| formula | case | theory | remark | quadrupole coupling C_Q of ¹⁷O [MHz] |
|---|---|---|---|---|
| InGaZnO4 (amorphous, quench rate = 3 K/ps) | O atom (bonded to 1 In, 1 Ga and 2 Zn; to 1 Ga and 2 Zn without the defect; 3.85 Å from the defect) at an O vacancy (charge +2; the missing O was bonded to 3 Ga; nearest metals Ga at 1.7 Å, Ga at 2.1 Å, Ga at 2.7 Å, Ga at 2.7 Å and In at 3.3 Å) | LAK on r²SCAN geometries | such values missed their lab check; a learned potential made the glass; includes a lasting rearrangement of the glass | 2.54 |